{"compound": "Co3NiSi4", "space_group": "R3, no. 146", "system": "-4.5% axial strain along [1-100] at fixed cross-section", "method": "MACE-MPA-0 (machine-learned potential)", "energy relative to the unstrained cell [meV/atom]": 30.04, "uniaxial stress, positive in tension [GPa]": -20.97}
{"compound": "Ge2Si", "space_group": "I-4m2, no. 119", "system": "+2% isotropic strain within the (110) plane", "method": "r²SCAN", "remark": "without LO-TO splitting", "highest zone-center phonon [cm-1]": 397}
{"compound": "PbNbO3", "space_group": "Pm-3m, no. 221", "method": "GGA-PBEsol", "volume [Å³/atom]": 13.2}
{"compound": "Zr3N2", "space_group": "R-3c, no. 167", "system": "-0.5% isotropic strain within the (10-10) plane", "method": "GGA-PBEsol", "volume [Å³/atom]": 14.0}
{"compound": "MgCdZn2O4", "space_group": "Imm2, no. 44", "method": "DFT-LDA", "remark": "doubtful: the cells may differ in a second way, such as a distortion that only some of them made, so their differences needn't come from the stated change", "electron effective mass [m_e]": 0.21}
{"compound": "Ba2AgSb", "space_group": "Fm-3m", "system": "+3.38% shear strain between [110] and [001]", "method": "GGA-PBE", "remark": "without LO-TO splitting", "highest zone-center phonon [cm-1]": 94}
{"compound": "RbKSn2O3", "space_group": "R-3m", "system": "-1% biaxial strain in the (0001) plane", "method": "GGA-PBE", "theoretical band gap [eV]": 0.96}
{"compound": "MoSSe", "system": "freestanding sheet, both in-plane lattice constants changed by +2%", "method": "GGA-PBEsol", "remark": "doubtful", "ionization potential [eV]": 5.26}